DFT results

Sr₂ZnSbO₆ in I4/m, tetragonal by r²SCAN => μ_Zn 0.09 μB